Simulation summary

We ran HSE on Sr2OI2 [Ibam] and found that its calculated least direct gap is 4.44 eV.
When ZnIn22SnO32 [R3m] is calculated with r2SCAN+rVV10 (remark: only rough, in a semimetal), the ratio of the second-greatest to the greatest of the three principal plasma energies is 1.
We ran r²SCAN on Na12Sr2Ca(CN2)9 [P-3m1] and found that its static dielectric constant is 8.
When a Hg2PoSe(101) slab [P2/m] is calculated with r2SCAN+rVV10, the surface energy is 0.3 J/m².
We ran r2SCAN+U on double perovskite barium manganese tungstate [Fm-3m] (temperature: 300) (remark: without scattering by spins) and found that its lattice thermal conductivity in its best direction at 300 K by the Boltzmann equation in r2SCAN+U is 4.30 W/(m K), its mean lattice thermal conductivity with one isotope of each element at 300 K by the Boltzmann equation in r2SCAN+U is 4.32 W/(m K), its lattice thermal conductivity along a at 300 K by the Boltzmann equation in r2SCAN+U is 4.30 W/(m K), its lattice thermal conductivity along b at 300 K by the Boltzmann equation in r2SCAN+U is 4.30 W/(m K) and its lattice thermal conductivity along c at 300 K by the Boltzmann equation in r2SCAN+U is 4.30 W/(m K).
We ran r²SCAN on a Ta5N6(11-22) slab [P6_3/mcm] and found that its surface energy is 2.2 J/m².
We ran r²SCAN on delafossite CuTaN2 [R-3m] and found that its density is 9.15 g/cm³, its energy above competing phases is 149 meV/atom and its cohesive energy is 6.06 eV/atom.
We ran r2SCAN+U on vanadium oxyhydroxide (VO(OH)) [Pc] and found that its shear modulus is 95 GPa and its Young's modulus is 237 GPa.